Calculated properties

SrPt4Ga2 (P42/mnm), (001) surface, 10.0 Å film | HSE06 | computed band-gap energy 0.0 eV
trigonal SnHgS2 (tin mercury sulfide) (P-3m1), (10-10) facet, 12.6 Å thick film | r²SCAN+D3(BJ)-ATM | electron affinity χ 5.2 eV
W3Mo2GeSi9 (Fmm2) | BEEF-vdW | density of states within about 0.4 eV of the Fermi energy 0.134 states/eV per atom
EuAuAs (P63/mmc), Si substituting for As, 1 in 8 | r2SCAN | density of states within about 0.4 eV of the Fermi energy 2.418 states/eV per atom | spin polarisation in the vicinity of the Fermi level 97.09 % | total magnetic moment per cell 55.2 Bohr magnetons | maximum atom-resolved spin moment 6.878 Bohr magnetons
cubic Pt-Ag compound PtAg3 (Pm-3m), substitutional Al impurity at the Ag site, 1 out of 24 | HSE06 | density of states within about 0.4 eV of the Fermi energy 0.196 states/eV per atom
CsVMo2O8 (P-3m1) | r2SCAN | magnetization M 0.2 μB per atom
hexagonal RbAmCO5 (P63/mmc) | rMS-RPBEl | maximum atom-resolved spin moment 4.372 Bohr magnetons
orthorhombic Lu-Sn compound LuSn2 (Cmcm), (001) facet, 8.5 Å thick film | BEEF-vdW | vacuum work function 4.1 eV